According to r²SCAN+rVV10, a Si atom (in H2ISi; bonded to 2 H and I, and to Ge of the surface) of reacted SiH2I2 (split into H2ISi (on Ge) and I (on Si)) on Si0.5Ge0.5(100) passivated with OH on the Si end and H on the Ge end of every dimer, switching sides from one dimer to the next in the row (coverage 0.82 × 10¹⁴ cm⁻²) (remark: one random arrangement of the alloy; other products may be lower) has a shortest Si–H bond length of 1.47 Å, a largest bonded Si–H distance of 1.49 Å, a bond length d(Si-I) of 2.48 Å, an adsorbate–substrate bond distance d(Si–Ge) of 2.38 Å and a height along the surface normal, measured from the adsorbate-free slab's topmost heavy atom of 0.8 Å. According to ωB97M-V//ωB97X-D3(BJ), the gas-phase dissociation Zr(NCO)(NMe2)3⁻ → Zr(NMe2)3 + NCO⁻ (remark: not checked against measurements) has a dissociation energy (T = 0 K) of 2.01 eV. At the r²SCAN + harmonic transition-state theory level, V_N near the SiO2/GaN interface on the polar faces of GaN (3.9 Å into the GaN from interface 1, the Ga face, (0001), of GaN against SiO2, total charge +1, reaction: the N vacancy + H2 → 2 H on its cations) (remark: one path at one site in one model; the H2 is bound to the site; the products have a lower arrangement; only H's modes are counted; no tunnelling; not checked against measurements) shows a reverse H/D kinetic isotope effect at 125 °C of 1.2 and a reverse H/D kinetic isotope effect at 400 °C of 1.3. At the DFT (r2SCAN) level, an extra Ru atom in amorphous Y2O3 (charge +2, mean over cells' lowest sites) (remark: a learned potential made the glass) shows an electrons lost by Ru according to Bader charge analysis of 0.95 e and a total magnetisation of 2 μB. According to hybrid DFT (HSE06), a silicon vacancy near the interface of HfO2/SiO2 on Si0.75Ge0.25(001) coherently strained to Si (7.3 Å deep in Si0.75Ge0.25, measured from interface 4 (lower (001) face of Si0.75Ge0.25 against SiO2), 1 Ge + 3 Si neighbours) (remark: one site in one model; a nearby site is lower; a lower state of another sort isn't counted; includes a wider rearrangement of the stack; the carrier is trapped on other atoms nearby; not converged with the cell's size; this method missed its lab check) has an effective U for charge state 0 of 0.27 eV. At the PBEsol ΔSCF on r²SCAN+rVV10 geometries level, a Cl atom (bonded to In; accepting 2 H bonds from O) of intact adsorbed InMe2Cl on α-cristobalite SiO2(101) with 4.9 single silanols per nm² (coverage 0.61 per nm²) (remark: its lab check passed, but had no case like this) shows a Cl 2p3/2 binding energy (referenced to the vacuum level of the adsorbate-free surface, calibrated to one measured line) of 204.10 eV. At the ωB97M-V/SMD//B3LYP-D4 level, Int-2 in the acidic hydrolytic breaking of the silicon–nitrogen bond of SiF3–NHSi(CH3)3 (cluster model for SiCN) with aqueous H3O⁺ (3 further explicit waters, etchant at 1 mol/L, associative path; at this point: adduct) shows a Wiberg index of the scissile Si–N bond to the leaving group of 0.58, a charge of the central Si in Knizia's intrinsic atomic orbital scheme of 2.02 e, a q_IAO(leaving N) of -0.95 e and a bond order (Wiberg) of the new Si–O linkage of 0.60. At the RPBE//rev-vdW-DF2 level, the elementary step CH3CH2CH2CH2* → CH3CH2CH2CH* + H* at the Co/Si-terminated (110) surface of CoSi2 (remark: the barrier may be too low, as DFT didn't follow the whole path) shows an activation barrier relative to the adsorbed reactant of 0.65 eV. At the DD-r²SCAN level, a W interstitial defect (W_i) in monoclinic hafnium(IV) oxide (μ_tot(q = +2) = 0 μB, μ_tot(q = +1) = 1 μB) (remark: a lower electronic state was found; the host also self-traps holes; such values missed their lab check) shows an emission linewidth at 0 K for hole capture by the +1 charge state of 0.39 eV. According to PW6B95-D3(BJ)//ωB97X-D3(BJ), the product complex of the gas-phase reaction Hf(CH3)2Cp2 + SiCl(OSiH3)3 → Hf(CH3)2CpCl + Si(OSiH3)3(cyclo[CHCHCHCHCH]) (singlet; second reactant: a molecular model of a chloride; surface modeled: silica) (remark: not checked against measurements) has a ΔH_298 with respect to the isolated reactants of 27.6 kJ/mol. At the RPBE on rescaled r²SCAN geometries level, the V_O–I complex in tetragonal IrO2 (iridium(IV) oxide) [P42/mnm] (I neighboring 4 Ir and 6 O, vacancy creation included, reference states: I2(g) for added I, elemental oxygen for removed O) (remark: not checked against measurements) shows a solution energy E_sol excluding zero-point energy of 6.95 eV and an E_sol incl. r2SCAN ZPE of 6.98 eV. According to r²SCAN on HSE06 geometries, the complex formed by a C dopant on an As site and an As vacancy (C_As–V_As) in GaAs (gallium monoarsenide) (charge -1, spin 1/2, about C1 symmetry, nucleus: Ga with 3 As at 2.50 to 2.65 Å and 1 Ga at 2.84 Å, 3.51 Å from the atom with the most spin) (remark: this charge is never the stable one; the isotropic part lacks core polarization; in a test radical the isotropic part was over 25% off the all-electron value) has a ⁶⁹Ga isotropic hyperfine coupling of 206 MHz and a b(⁶⁹Ga) (axial hf term, A∥ = a + 2b) of 10.5 MHz.